Calculated properties

r2SCAN-D4//rev-vdW-DF2 gives solid Lu(iPr-guan)3 (molecular crystal, space group P-1, 2 formula units per primitive cell, hypothetical packing copied from the Er analogue) (remark: the same calculation in rev-vdW-DF2 missed its lab check on differences between like compounds; melting and decomposition are ignored; this method overstates metal-organics' vapor pressures, on average over tenfold) a base-10 logarithm of the vapor pressure in Pa at 25 °C of -4.2, a base-10 logarithm of the vapor pressure in Pa at 150 °C of 2.4, a base-10 logarithm of the vapor pressure in Pa at 200 °C of 4.1, a base-10 logarithm of the vapor pressure in Pa at 250 °C of 5.4 and a T_sub(P_vap = 1 Torr) of 415 K.
collision-limit rate theory on PBE0-D3(BJ)//ωB97X-D3(BJ) gives the gas-phase protolysis NiCl2 + CH3CH(CH3)OH → Ni(CH3CH(CH3)O)Cl + HCl (remark: the same calculation in ωB97M-V missed its lab check on rates; no saddle was found, and the real rate may be far lower) a log10 k∞ at 100 °C (upper limit, k∞ in cm³ molecule⁻¹ s⁻¹) of -16.4, a log10 k∞ at 200 °C (upper limit, k∞ in cm³ molecule⁻¹ s⁻¹) of -14.9, a log10 k∞ at 300 °C (upper limit, k∞ in cm³ molecule⁻¹ s⁻¹) of -13.9 and a log10 k∞ at 400 °C (upper limit, k∞ in cm³ molecule⁻¹ s⁻¹) of -13.2.
r2SCAN predicts that Cl at a vacancy trap site in Hf (P63/mmc, no. 194) (Cl next to 5 Hf) (remark: not checked against measurements) has an interstitial Cl–vacancy binding energy without zero-point correction (positive = attractive) of 1.13 eV and an interstitial Cl–vacancy binding energy including zero-point energy (positive = attractive) of 1.14 eV.
RPBE on rescaled r2SCAN geometries gives a suspended 1.24 nm diameter [0001]-oriented nanowire of Pd2Si (P-62m, no. 189) (30 atoms per repeat, as Pd20Si10, 300 K, current along the wire) (remark: not checked against measurements) a ballistic conductance of 5.05 G₀, a specific ballistic conductance Gb/A of 0.315 ×10¹⁵ S/m², a ballistic conductance per unit area relative to bulk of 0.662 and a conductivity relative to bulk at the same constant relaxation time of 0.370.
PBEsol gives randomly distributed Rh_Ta substitutional defects in Ta (Im-3m, no. 229) (3.0 per 100 lattice sites) a shortest Rh–Rh distance of 2.93 Å, a closest Rh···Ta contact of 2.73 Å and a shortest Ta–Ta distance of 2.78 Å.
rev-vdW-DF2 gives Pd in place of one Rh atom in the top plane of the Rh(110) surface (remark: this method missed its lab check on pure metals) a Pd_Rh defect formation energy with chemical potentials from solid Pd and solid Rh of -0.33 eV and an impurity segregation energy, E(this site) − E(same site type 5.2 Å deep) of -0.61 eV.
ωB97M-V/C-PCM//B3LYP-D4 predicts that the aqueous cleavage of the In-P bond of In(OH)2(H2O)-PH2 (a cluster model of InP) by HF (6 further explicit waters, etchant at 1 mol/L, a path on which the metal first binds the new group) (remark: this method missed its lab check; the metal has fewer neighbors than in many solids, so may react far more easily than its film; the metal may hold too few waters; ωB97M-V's barriers on metals are below measured ones) has a ΔG‡(25 °C, largest rise from reactants or any earlier minimum, incl. off-path) of 100.7 kJ/mol and a log10 of the per-bond transition state theory rate in s⁻¹ at 25 °C in 1 M etchant of -4.9.
r2SCAN+rVV10 predicts that a wurtzite AlN(0001) thin-film capacitor with its top and bottom Pt(111) electrodes shorted together (8 cation planes thick, fcc Pt strained to fit the film, abrupt single-domain model, with 1/3 N removed and 1/3 O added for each outermost cation at its top interface, polarized toward the top interface) (remark: not checked against measurements; an electrode reconstructed) has a through-thickness electric field in the film (positive along P, negative against it) of -4.6 MV/cm.
rev-vdW-DF2 predicts that an ordered monolayer of the carboxylic acid C12H24O2 (R-COOH → RCOO* + H*, R = undecyl, H* on a surface anion) on pristine AlN(10-10) (4.32 molecules per nm², 2 per cell) (remark: this kind of calculation missed its lab check; such changes were mostly too negative) has a Φ_coated − Φ_uncoated (step in E_vac at zero band bending) of -0.58 eV.
ωB97M-V/SMD//B3LYP-D4 gives the second transition state in the aqueous cleavage of the Si-O bond of Si(OSiH3)(OH)2-OH (a cluster model of SiO2) by HO2⁻ (keeping its O-O bond) (3 further explicit waters, etchant at 1 mol/L, associative path; at this point: Si-O breaks and H transfer) a Wiberg index of the scissile Si–O bond to the leaving group of 0.27, an intrinsic atomic orbital (IAO) charge on the Si center of 1.86 e and a leaving-oxygen IAO charge of -0.80 e.
r2SCAN ΔSCF on r2SCAN+rVV10 geometries gives a surface W atom (bonded to H and 10 W, and to 2 C of the adsorbate; 0.1 Å above the adsorbate-free surface's top heavy atom) beside intact adsorbed (2,4-dimethylpentadienyl)(ethylcyclopentadienyl)ruthenium on bare W(110) slab (coverage 0.88 per nm²) (remark: its lab check passed, but had no case like this; partly dissociated, with a bond stretched by over 18%) a BE(W 4f7/2) relative to the Fermi edge with single-line experimental calibration of 31.46 eV, a W 4f7/2 CLS relative to the substrate component of 0.07 eV, an initial-state contribution to the W 4f7/2 core-level shift relative to the substrate peak of 0.25 eV and a screening component of the substrate-referenced tungsten 4f7/2 binding-energy shift of -0.18 eV.
rev-vdW-DF2 predicts that the reaction I2* → 2 I* on Al/Ni-terminated NiAl(110) (remark: this method missed its lab check; no saddle, as the path falls straight to the products; a reactant or product has no intact minimum) has an apparent barrier along the proposed path, referenced to the gas-phase reactant of -1.35 eV.
r2SCAN predicts that NbAl3 (I4/mmm, no. 139) (D022 structure, under a constant hydrostatic tension of 2 GPa, in tension along [100], other stresses relaxed, stress and strain counted from the hydrostatic state) (remark: past the first instability in r2SCAN) has a transverse strain perpendicular to the loading direction and to [010] at 15% tensile strain of 0.0 %, a transverse strain perpendicular to the loading direction and to [010] at 15.7% tensile strain of 0.3 %, a transverse strain perpendicular to the loading direction and to [010] at 16.2% tensile strain of 0.5 %, a transverse strain perpendicular to the loading direction and to [010] at 16.9% tensile strain of 0.7 % and a transverse strain perpendicular to the loading direction and to [010] at 17.5% tensile strain of 1.4 %.
HSE06-D3//r2SCAN+rVV10 gives HBr on β-Si3N4(0001) with 6.0 H atoms bonded to surface Si and 6.0 NH groups per nm² (coverage 0.67 per nm², reacted: split into Br (unbound) and H (on N), 1 Br-H bond opened) (remark: not checked against measurements; other products may be lower) an energy of reactive adsorption from the gas phase, negative for exothermic adsorption of -0.79 eV.
r2SCAN gives an additional indium atom in the amorphous Zr2Al2O7 matrix (charge +3, Fermi level at mid-gap, mean over cells' lowest sites) (remark: not checked against measurements; a learned potential made the glass) a solution energy with respect to elemental bulk In of 0.50 eV and a solution energy relative to an isolated In atom of -1.89 eV.
r2SCAN with semicore states predicts that a Ga atom (bonded to 4 O at 1.79 to 1.91 Å) (the lower in coupling of 2 such) in amorphous In-Ga-O with In:Ga = 1:5 (defect-free, quenched sample 3) (remark: such values missed their lab check; a learned potential made the glass) has a NQCC C_Q for Ga-71 of -16.0 MHz.
PBEsol on HSE06 geometries predicts that a C–C defect pair (C_{O}–C_{O}) in ferroelectric orthorhombic HfO2 (charge -1, spin 1/2, on the O site with 4 Hf at a mean 2.18 Å and the O site with 4 Hf at a mean 2.18 Å, about C1 symmetry, nucleus: C with 1 C at 1.48 Å and 4 Hf at 2.14 to 2.45 Å, part of the defect, 1.48 Å from the atom with the most spin) (remark: the electron may be partly the host's own) has an A_iso(¹³C) of 0.13 MHz, a b(¹³C) (where A∥ = a + 2b) of 16.6 MHz and a Voronoi spin population of the atom of 0.204 electrons.
r2SCAN+rVV10 predicts that Cs single atom + 2 V_S (adjacent, both top layer) in free-standing 1H-WS2 monolayer (where it lands from above) has a Cs Bader charge of 0.88 e, a Hirshfeld magnetic moment of Cs of 0.01 μ_B, a total magnetic moment of 1 μ_B, a closest Cs–S distance of 3.57 Å and a closest Cs–W distance of 4.09 Å.
r2SCAN predicts that an O atom (neighbours Ga at 1.83 Å (which has 4 O), Ga at 1.87 Å (4 O), Zn at 1.93 Å (4 O)) in non-crystalline In–Ga–Zn oxide with [In]:[Ga]:[Zn] = 1:2:1 (defect-free, quenched sample 7) (remark: not checked against measurements; a learned potential made the glass) has an initial-state O 1s core-level binding energy shift relative to the O average in the defect-free film of 0.74 eV.
r2SCAN gives Li substituting for Zr in ZrSi2 (Cmcm, no. 63) (remark: not checked against measurements) a dissolution energy of Li with elemental bulk Li and Zr as reference states of 2.46 eV.
HSE06 predicts that a Bi–vacancy defect pair (Bi_{Ge}–Vac_{Ge}) in Ge (in its lowest form at each charge) has a relaxation volume ΔV_rel of the 0 charge state of -3.7 Å³, a minimum dE_f/dε over defect orientations for biaxial tensile strain in the (001) plane, charge state 0 of -13 meV/%, a max. slope of formation energy vs. (001) biaxial tensile strain across orientational variants of the defect, charge 0 of 39 meV/%, a strain sensitivity of the defect formation energy under [110] uniaxial tensile stress, signed minimum over orientations (q = 0) of -10 meV/% and a highest slope of formation energy vs. tensile strain among defect orientations, uniaxial stress along [110], charge 0 of 39 meV/%.
LAK ΔSCF on r2SCAN geometries gives an In atom (with a share of the trapped electrons; neighbours O at 2.22, 2.26 and 2.29 Å; H at 2.09 Å; nearest metal Zn at 2.74 Å; 2.09 Å from the defect) at an O vacancy holding one H (charge -1; as H on metal; the missing O was bonded to 1 In, 1 Ga and 1 Zn; nearest metals Ga at 1.7 Å, In at 2.2 Å, Zn at 2.4 Å, Zn at 3.1 Å and Zn at 3.2 Å) in non-crystalline In–Ga–Zn oxide with [In]:[Ga]:[Zn] = 1:1:2 (remark: not checked against measurements; a learned potential made the glass; it may ionize in a larger cell; metals trap two of the electrons, and in HSE06 such forms are almost never as stable as charge +1; without the cell's charged background, about 0.2 eV higher per unit of positive charge) a XPS chemical shift ΔEb of the In 3d level relative to its mean in the defect-free film of -0.50 eV.
r2SCAN predicts that vanadium (V, which isn't a vacancy) on Si's site in Si2N2O (Cmc21) (in its lowest form at each charge) (remark: not checked against measurements) has a minimum principal component of the elastic dipole tensor, charge state +1, Fermi level at the valence band maximum (positive for expansion) of 0.6 eV, a middle principal elastic dipole moment at charge +1, Fermi level at VBM (sign convention: positive expands the crystal) of 2.3 eV and a largest principal value of the elastic dipole tensor in charge state +1 with the Fermi level at the VBM (positive for lattice expansion) of 3.1 eV.
r2SCAN on r2SCAN+rVV10 geometries gives a C atom (in C9H24HfN3; bonded to 2 H, N and C; one of 3 alike) of the adsorbed product of the step O-H* + Hf(NEtMe)4 → O-Hf(NEtMe)3* + HNEtMe on chlorinated α-Al2O3(0001) slab with a terminal Cl density of 5.1 nm⁻² and a bridging OH density of 5.1 nm⁻² (coverage 0.73 per nm²) (remark: the product may have lower forms) a ground-state partial charge on C from Bader analysis of 0.34 e, a final-state Bader charge of C, including the core-hole charge of -0.77 e, an adsorbate's uptake of Bader electrons in response to core ionisation (overstates the charge transfer) of 0.15 and a spread of initial-state C 1s binding-energy shifts over like sites (maximum minus minimum) of 0.25 eV.
r2SCAN+rVV10 on r2SCAN geometries predicts that an additional zinc atom in the amorphous La2Si2O7 matrix (charge +1, Fermi level at mid-gap, mean over cells' lowest sites) (remark: not checked against measurements; a learned potential made the glass; charge or spin leaves the guest in some cells) has a solution energy with respect to elemental bulk Zn of 0.65 eV and a solution energy relative to an isolated Zn atom of -1.03 eV.
r2SCAN predicts that a Ga atom (bonded to 4 O; 3.80 Å from the defect) at an O vacancy with one H 2.4 Å away (charge -1; as H on metal; the missing O was bonded to 2 Ga and 1 Zn; the metals nearest to the vacant site are Ga at 1.5 Å, Zn at 1.7 Å, Ga at 2.1 Å, Ga at 2.6 Å and Ga at 2.9 Å) in amorphous Ga-Zn-O with Ga:Zn = 5:1 (remark: not checked against measurements; a learned potential made the glass; metals trap two of the electrons; without the cell's charged background, about 0.2 eV higher per unit of positive charge; with the core hole its sign may differ) has an initial-state Ga 1s core-level binding energy shift relative to the Ga average in the defect-free film of -0.10 eV and an initial-state Ga 1s core-level shift (CLS) from the same atom's binding energy in the pristine structure of -0.16 eV.
PBEsol on HSE06 geometries predicts that F on N's site next to Mn on Ga's site in wurtzite GaN (P63mc) (charge +2, spin 2, about Cs symmetry, nucleus: Ga with 4 N at 1.94 to 1.98 Å, 3.14 Å from the atom with the most spin, mean of 2 alike) has a ⁶⁹Ga nuclear quadrupole coupling eQV_zz/h of 10.0 MHz and a Voronoi spin population of the atom of 0.012 electrons.
HSE06 (relaxed in HSE06) + transition-state theory with r2SCAN prefactors predicts that interstitial H in amorphous In-W oxide (In:W = 5:1) (165-atom sample no. 2) (remark: a learned potential made the glass; the activation energy is too high, to judge by measurements on In-Ga-Zn oxides) has a log10 of the defect diffusion coefficient in cm²/s for charge state +1 at 100 °C of -23.4, a log10 of the defect diffusion coefficient in cm²/s for charge state +1 at 200 °C of -18.6, a log10 of the defect diffusion coefficient in cm²/s for charge state +1 at 300 °C of -15.5 and a log10 of the defect diffusion coefficient in cm²/s for charge state +1 at 400 °C of -13.3.
r2SCAN predicts that an In atom (with a share of the trapped electrons; neighbours O at 2.10, 2.17, 2.25 and 2.38 Å; nearest metal In at 2.81 Å; 2.42 Å from the defect) at an O vacancy holding one H (charge -1; as H on metal; the missing O was bonded to 1 In, 1 Ga and 2 Zn; nearest metals Ga at 1.9 Å, Zn at 2.1 Å, In at 2.4 Å, Zn at 2.6 Å and In at 3.3 Å) in non-crystalline In–Ga–Zn oxide with [In]:[Ga]:[Zn] = 1:1:4 (remark: a learned potential made the glass; it may ionize in a larger cell; metals trap two of the electrons, and in HSE06 such forms are almost never as stable as charge +1) has an increase in s-electron count within the atomic sphere relative to the same atom without the defect of 0.19.
PBEsol predicts that the band of the bend of OH bonded to Si (mixed with the motion of the slab's own bonds; the 3rd highest in wavenumber of 3 such; one mode per cell) at the reacting site before the step O-H* + O-MoOCl3* → (O)2MoOCl2* + HCl (earlier: MoOCl4 binds at O-H and loses Cl as HCl) on amorphous SiO2 with 4.1 OH per nm² (1.5 nm² cell) (remark: not checked against measurements; one small patch, and a learned potential made the glass) has an IIR per cell (E ⊥ surface) of 0.7 km/mol.
r2SCAN gives Pt2Si (I4/mmm, no. 139) (in tension along [001], other stresses relaxed) a true stress at 15% tensile strain of 21.4 GPa.
rev-vdW-DF2 predicts that the elementary step *Si3H8 → *SiH3SiHSiH3 + *H on Si-terminated C54-TiSi2(111) in the presence of 10.3 preadsorbed CH3 per nm² (1.36 nm² cell) (remark: this method missed its lab check on clean surfaces' barriers; the layer has a lower arrangement that the search missed; the surface itself rearranges; the layer rearranges into a lower form than its reference; may include a further rebuilding of the surface; the barrier may be too low, as DFT didn't follow the whole path) has an ETS relative to the gas-phase reactant of 1.19 eV.